{"compound": "pristine Ru(0001)", "system": "reaction CoCp(CO)2 → Co(C5H5)(CO)* + CO* (CoCp(CO)2 = dicarbonyl(cyclopentadienyl)cobalt) at a full inhibitor layer of bis(dimethylamino)dimethylsilane (bound by SiMe2(NMe2)2 → SiC6H17N2* + ½ H2; 1.9 per nm²), simulation cell cross-section 1.57 nm²", "method": "optB88-vdW//r²SCAN+rVV10", "remark": "not checked against measurements; the inhibitors move aside, over an unknown barrier", "reaction energy (from the separated reactants to the adsorbed products) [eV]": -2.28}
{"compound": "cyclo[C(CC)CHCHCHCHCH](ads) + O(ads) → cyclo[C(CC)CCHCHCHCH](ads) + OH(ads) on Mo(111)", "method": "optB88-vdW//rev-vdW-DF2", "remark": "not checked against measurements", "reaction energy (each species adsorbed separately) [eV]": 0.35}